Calculated properties

According to r2SCAN+rVV10 shifted to the HSE06 gap, C₁₇H₂₂N₂O₂ (P1, No. 1) has a refractive index at long wavelengths of 1.74, an electronic permittivity of 3.02, a refractive index at 589 nm of 1.77, a birefringence at long wavelengths of 0.079, a birefringence at 589 nm of 0.088 and a Abbe number of 28.
At the r2SCAN+rVV10 shifted to the HSE06 gap level, BeCdTe₂ (Pna2₁, No. 33) shows a refractive index at long wavelengths of 2.66, an electronic permittivity of 7.09, a refractive index at 589 nm of 2.88, a birefringence at long wavelengths of 0.052, a birefringence at 589 nm of 0.074 and an onset of direct absorption at 1 per μm of 2.89 eV.